## (0001) surface of β-Si₃N₄ with 6.0 OH and 6.0 NH groups per square nanometre, reaction O-H* + HfCpCl3 → O-HfCl3* + CpH (HfCpCl3 = trichloro(cyclopentadienyl)hafnium), 1.50 nm² cell, gas at 10 Pa
transition-state theory on r2SCAN+rVV10 results
remark: this method missed its lab check on sticking probabilities; includes a surface proton's move; the slab has a lower form; with estimated vibrations
log10 of the net turnover frequency in s⁻¹ at 150 °C, neglecting competing reactions: -7.6
log10 of the net turnover frequency in s⁻¹ at 250 °C, neglecting competing reactions: -6.5
log10 of the net turnover frequency in s⁻¹ at 350 °C, neglecting competing reactions: -5.8
log10 of the net turnover frequency in s⁻¹ at 450 °C, neglecting competing reactions: -5.2

## model SiOCH surface (methylated a-SiO₂, 2.8 Si-CH₃ and 1.4 OH per nm²) bearing O-MoOF₃* formed from O-H* and MoOF₄ with release of HF, reaction MoOF3* + H2 → MoHF3(OH)*, 1.45 nm² cell, gas at 10 Pa
transition-state theory on r2SCAN+rVV10 results
remark: not checked against measurements; one patch of a glass that a learned potential made; the adsorbed and transition states count from slightly different forms of the surface; the product can fall back, so it assumes a further step that takes 1 s; the reference surface relaxed to a lower form; the slab may have a lower form; with estimated vibrations
log10 of the net turnover frequency in s⁻¹ at 150 °C, neglecting competing reactions: -24.4
log10 of the net turnover frequency in s⁻¹ at 250 °C, neglecting competing reactions: -22.0
log10 of the net turnover frequency in s⁻¹ at 350 °C, neglecting competing reactions: -20.3
log10 of the net turnover frequency in s⁻¹ at 450 °C, neglecting competing reactions: -19.2

## clean Ru(0001), reaction Ta(NMe2)5 → C10H29N5Ta* + H* (by C-H scission; Ta(NMe2)5 = pentakis(dimethylamido)tantalum) at a full inhibitor layer of aniline (bound by aniline → C6H6N* + ½ H2; 1.9 per nm²), less one molecule per cell,, 1.57 nm² cell, gas at 10 Pa
transition-state theory on optB88-vdW//r2SCAN+rVV10 results
remark: not checked against measurements; assumes that the H is carried off; with estimated vibrations
log10 of the net turnover frequency in s⁻¹ at 150 °C, neglecting competing reactions: 4.1
log10 of the net turnover frequency in s⁻¹ at 250 °C, neglecting competing reactions: 2.9
log10 of the net turnover frequency in s⁻¹ at 350 °C, neglecting competing reactions: 1.5

## amorphous HfO2 with 6.7 OH per nm², reaction O-H* + Hf(MeCp)2Me(OMe) → O-Hf(MeCp)2(OMe)* + CH4 (Hf(MeCp)2Me(OMe) = methoxo(methyl)bis(methylcyclopentadienyl)hafnium) at a full inhibitor layer of (dimethylamino)trimethylsilane (bound by SiMe3(NMe2) + H* → SiC3H9* + C2H7N; 2.5 per nm²), less one molecule per cell,, 1.19 nm² cell, gas at 10 Pa
transition-state theory on optB88-vdW//r2SCAN+rVV10 results
remark: not checked against measurements; a spectator ligand has slipped on or left its metal; an unconfirmed saddle; one patch of a glass that a learned potential made; the separated products may be too high; with estimated vibrations
log10 of the net turnover frequency in s⁻¹ at 150 °C, neglecting competing reactions: -6.5
log10 of the net turnover frequency in s⁻¹ at 250 °C, neglecting competing reactions: -5.3
log10 of the net turnover frequency in s⁻¹ at 350 °C, neglecting competing reactions: -5.1

## amorphous Al₂O₃ with 7.2 OH/nm², reaction O-H* + GaMe3 → O-GaMe2* + CH4 (GaMe3 = trimethylgallium) at a full inhibitor layer of (dimethylamino)trimethylsilane (bound by SiMe3(NMe2) + H* → SiC3H9* + C2H7N; 2.7 per nm²), less one molecule per cell,, 1.11 nm² cell, gas at 10 Pa
transition-state theory on ωB97M-V//r2SCAN+rVV10 results
remark: not checked against measurements; one patch of a glass that a learned potential made; the slab has a lower form; with estimated vibrations
log10 of the net turnover frequency in s⁻¹ at 150 °C, neglecting competing reactions: 4.4
log10 of the net turnover frequency in s⁻¹ at 250 °C, neglecting competing reactions: 4.3
log10 of the net turnover frequency in s⁻¹ at 350 °C, neglecting competing reactions: 3.8

## clean W(110), reaction MoCp2H2 → MoH(C5H5)2* + H* (MoCp2H2 = bis(cyclopentadienyl)dihydridomolybdenum) at a full inhibitor layer of acetic acid (bound by AcOH → C2H3O2* + ½ H2; 7.4 per nm²), less one molecule per cell,, 1.48 nm² cell, gas at 10 Pa
transition-state theory on rev-vdW-DF2//r2SCAN+rVV10 results
remark: not checked against measurements; from a constrained structure, not a true saddle; its electronic state is in doubt; the final products' energy is unknown; the inhibitors move aside, over an unknown barrier; with estimated vibrations
log10 of the net turnover frequency in s⁻¹ at 150 °C, neglecting competing reactions: -36.6
log10 of the net turnover frequency in s⁻¹ at 250 °C, neglecting competing reactions: -29.8
log10 of the net turnover frequency in s⁻¹ at 350 °C, neglecting competing reactions: -25.1